Calculated properties

With r²SCAN+U, we obtain for Al3CrO6 (#7) (at 600 kelvin) a lattice contribution to the thermal conductivity along a within one grain of size 100 nm of 8.4 W/mK, a b-axis lattice thermal conductivity of a single 100 nm grain of 8.2 W/mK and a lattice thermal conductivity along the c axis within a single 100 nm grain of 8.2 W/mK.
With r²SCAN+rVV10, we obtain for Ba2GaS5Sc (#36) (at 600 kelvin) a lattice contribution to the thermal conductivity along a within one grain of size 100 nm of 2.0 W/mK, a b-axis lattice thermal conductivity of a single 100 nm grain of 0.62 W/mK and a lattice thermal conductivity along the c axis within a single 100 nm grain of 0.78 W/mK.
With r2SCAN, we obtain for K2SrZn2O4 (C2/m) (at 300 K) a lattice contribution to the thermal conductivity along a within one grain of size 100 nm of 1.4 W/mK, a b-axis lattice thermal conductivity of a single 100 nm grain of 2.3 W/mK and a lattice thermal conductivity along the c axis within a single 100 nm grain of 2.0 W/mK.
Calculations on AlFO3Sr2 (#129) (at 600 kelvin) with r2SCAN yield a lattice contribution to the thermal conductivity along a within one grain of size 100 nm of 4.0 W/mK, a b-axis lattice thermal conductivity of a single 100 nm grain of 4.0 W/mK and a lattice thermal conductivity along the c axis within a single 100 nm grain of 1.3 W/mK.
With r²SCAN+rVV10, we obtain for hafnium nitride bromide (#59) (at 300 kelvin) a lattice contribution to the thermal conductivity along a within one grain of size 100 nm of 11 W/mK, a b-axis lattice thermal conductivity of a single 100 nm grain of 7.8 W/mK and a lattice thermal conductivity along the c axis within a single 100 nm grain of 0.50 W/mK.
With r2SCAN, we obtain for lanthanum tantalate (#15) (at 600 kelvin) a lattice contribution to the thermal conductivity along a within one grain of size 100 nm of 2.1 W/mK, a b-axis lattice thermal conductivity of a single 100 nm grain of 1.6 W/mK and a lattice thermal conductivity along the c axis within a single 100 nm grain of 2.2 W/mK.
Calculations on Fe2O13Ru2Sr8 (#12) (at 600 kelvin) with r²SCAN+U yield a lattice contribution to the thermal conductivity along a within one grain of size 100 nm of 1.7 W/mK, a b-axis lattice thermal conductivity of a single 100 nm grain of 1.9 W/mK and a lattice thermal conductivity along the c axis within a single 100 nm grain of 1.9 W/mK.
Calculations on Mn2Ga2S5 (P-3m1) (at 300 K) with r²SCAN+rVV10 yield a lattice contribution to the thermal conductivity along a within one grain of size 100 nm of 4.3 W/mK, a b-axis lattice thermal conductivity of a single 100 nm grain of 4.3 W/mK and a lattice thermal conductivity along the c axis within a single 100 nm grain of 0.54 W/mK.
With r2SCAN, we obtain for sodium iodate (#62) (at 300 kelvin) a lattice contribution to the thermal conductivity along a within one grain of size 100 nm of 1.3 W/mK, a b-axis lattice thermal conductivity of a single 100 nm grain of 1.6 W/mK and a lattice thermal conductivity along the c axis within a single 100 nm grain of 1.3 W/mK.
Calculations on LiCaGaN2 (P21/c) (at 600 K) with r2SCAN yield a lattice contribution to the thermal conductivity along a within one grain of size 100 nm of 2.9 W/mK, a b-axis lattice thermal conductivity of a single 100 nm grain of 2.7 W/mK and a lattice thermal conductivity along the c axis within a single 100 nm grain of 3.5 W/mK.
With r2SCAN, we obtain for Ba3Ga2N4 (#52) (at 300 kelvin) a lattice contribution to the thermal conductivity along a within one grain of size 100 nm of 1.3 W/mK, a b-axis lattice thermal conductivity of a single 100 nm grain of 2.8 W/mK and a lattice thermal conductivity along the c axis within a single 100 nm grain of 1.1 W/mK.
Calculations on CaTe4Y2 (#10) (at 300 kelvin) with r²SCAN+rVV10 yield a lattice contribution to the thermal conductivity along a within one grain of size 100 nm of 2.7 W/mK, a b-axis lattice thermal conductivity of a single 100 nm grain of 3.4 W/mK and a lattice thermal conductivity along the c axis within a single 100 nm grain of 1.9 W/mK.
Calculations on Ca3S8Sr3Ti (#166) (at 600 kelvin) with r²SCAN+rVV10 yield a lattice contribution to the thermal conductivity along a within one grain of size 100 nm of 1.5 W/mK, a b-axis lattice thermal conductivity of a single 100 nm grain of 1.5 W/mK and a lattice thermal conductivity along the c axis within a single 100 nm grain of 1.6 W/mK.
With r2SCAN, we obtain for In2AlP3 (I-4m2) (at 600 K) a lattice contribution to the thermal conductivity along a within one grain of size 100 nm of 7.2 W/mK, a b-axis lattice thermal conductivity of a single 100 nm grain of 7.2 W/mK and a lattice thermal conductivity along the c axis within a single 100 nm grain of 3.1 W/mK.
With r2SCAN, we obtain for chalcopyrite beryllium silicon nitride (at 300 kelvin) a lattice contribution to the thermal conductivity along a within one grain of size 100 nm of 66 W/mK, a b-axis lattice thermal conductivity of a single 100 nm grain of 66 W/mK and a lattice thermal conductivity along the c axis within a single 100 nm grain of 74 W/mK.
Calculations on δ-Y2S3 (P21/m) (at 600 K) with r2SCAN yield a lattice contribution to the thermal conductivity along a within one grain of size 100 nm of 1.2 W/mK, a b-axis lattice thermal conductivity of a single 100 nm grain of 1.8 W/mK and a lattice thermal conductivity along the c axis within a single 100 nm grain of 1.0 W/mK.
Calculations on OSZn2 (#122) (at 300 kelvin) with r2SCAN yield a lattice contribution to the thermal conductivity along a within one grain of size 100 nm of 8.0 W/mK, a b-axis lattice thermal conductivity of a single 100 nm grain of 8.0 W/mK and a lattice thermal conductivity along the c axis within a single 100 nm grain of 8.7 W/mK.
Calculations on FHoMoO4 (#14) (at 300 kelvin) with r2SCAN yield a lattice contribution to the thermal conductivity along a within one grain of size 100 nm of 2.0 W/mK, a b-axis lattice thermal conductivity of a single 100 nm grain of 1.7 W/mK and a lattice thermal conductivity along the c axis within a single 100 nm grain of 2.3 W/mK.
With r2SCAN, we obtain for Ca8ClP5 (#82) (at 300 kelvin) a lattice contribution to the thermal conductivity along a within one grain of size 100 nm of 1.6 W/mK, a b-axis lattice thermal conductivity of a single 100 nm grain of 1.6 W/mK and a lattice thermal conductivity along the c axis within a single 100 nm grain of 1.8 W/mK.
With r2SCAN, we obtain for Ca3O8Ta2 (#88) (at 300 kelvin) a lattice contribution to the thermal conductivity along a within one grain of size 100 nm of 1.7 W/mK, a b-axis lattice thermal conductivity of a single 100 nm grain of 1.7 W/mK and a lattice thermal conductivity along the c axis within a single 100 nm grain of 1.8 W/mK.
With r²SCAN+rVV10, we obtain for InGaS3 (Cmc21) (at 600 K) a lattice contribution to the thermal conductivity along a within one grain of size 100 nm of 2.7 W/mK, a b-axis lattice thermal conductivity of a single 100 nm grain of 0.45 W/mK and a lattice thermal conductivity along the c axis within a single 100 nm grain of 2.0 W/mK.
Calculations on MgCoPdO4 (Imma) (at 600 K) with r²SCAN+U yield a lattice contribution to the thermal conductivity along a within one grain of size 100 nm of 6.2 W/mK, a b-axis lattice thermal conductivity of a single 100 nm grain of 8.3 W/mK and a lattice thermal conductivity along the c axis within a single 100 nm grain of 5.2 W/mK.
Calculations on F6IrRu (#148) (at 300 kelvin) with r2SCAN yield a lattice contribution to the thermal conductivity along a within one grain of size 100 nm of 10 W/mK, a b-axis lattice thermal conductivity of a single 100 nm grain of 10 W/mK and a lattice thermal conductivity along the c axis within a single 100 nm grain of 14 W/mK.
With r2SCAN, we obtain for scottyite (BaCu2O7Si2) (at 600 kelvin) a lattice contribution to the thermal conductivity along a within one grain of size 100 nm of 1.3 W/mK, a b-axis lattice thermal conductivity of a single 100 nm grain of 2.1 W/mK and a lattice thermal conductivity along the c axis within a single 100 nm grain of 2.0 W/mK.
With r2SCAN, we obtain for KNdO3Pd (#12) (at 300 kelvin) a lattice contribution to the thermal conductivity along a within one grain of size 100 nm of 3.5 W/mK, a b-axis lattice thermal conductivity of a single 100 nm grain of 4.0 W/mK and a lattice thermal conductivity along the c axis within a single 100 nm grain of 1.2 W/mK.
With r²SCAN+U, we obtain for CrO7P2Tl (#14) (at 600 kelvin) a lattice contribution to the thermal conductivity along a within one grain of size 100 nm of 0.97 W/mK, a b-axis lattice thermal conductivity of a single 100 nm grain of 0.97 W/mK and a lattice thermal conductivity along the c axis within a single 100 nm grain of 1.2 W/mK.
Calculations on OsSbSe (#14) (at 600 kelvin) with r2SCAN yield a lattice contribution to the thermal conductivity along a within one grain of size 100 nm of 6.5 W/mK, a b-axis lattice thermal conductivity of a single 100 nm grain of 5.8 W/mK and a lattice thermal conductivity along the c axis within a single 100 nm grain of 6.3 W/mK.
With r2SCAN, we obtain for BaSiSr (#62) (at 300 kelvin) a lattice contribution to the thermal conductivity along a within one grain of size 100 nm of 0.95 W/mK, a b-axis lattice thermal conductivity of a single 100 nm grain of 1.0 W/mK and a lattice thermal conductivity along the c axis within a single 100 nm grain of 0.87 W/mK.
With r2SCAN, we obtain for BeSe2Zn (#156) (at 600 kelvin) a lattice contribution to the thermal conductivity along a within one grain of size 100 nm of 6.5 W/mK, a b-axis lattice thermal conductivity of a single 100 nm grain of 6.5 W/mK and a lattice thermal conductivity along the c axis within a single 100 nm grain of 4.2 W/mK.
Calculations on CuHo3S7Si (#173) (at 300 kelvin) with r2SCAN yield a lattice contribution to the thermal conductivity along a within one grain of size 100 nm of 1.2 W/mK, a b-axis lattice thermal conductivity of a single 100 nm grain of 1.2 W/mK and a lattice thermal conductivity along the c axis within a single 100 nm grain of 1.7 W/mK.
With r²SCAN+U, we obtain for CrO6SnZr (#102) (at 600 kelvin) a lattice contribution to the thermal conductivity along a within one grain of size 100 nm of 4.0 W/mK, a b-axis lattice thermal conductivity of a single 100 nm grain of 4.0 W/mK and a lattice thermal conductivity along the c axis within a single 100 nm grain of 3.2 W/mK.
With r²SCAN+rVV10, we obtain for copper(II) sulfate (#11) (at 300 kelvin) a lattice contribution to the thermal conductivity along a within one grain of size 100 nm of 1.8 W/mK, a b-axis lattice thermal conductivity of a single 100 nm grain of 1.7 W/mK and a lattice thermal conductivity along the c axis within a single 100 nm grain of 0.72 W/mK.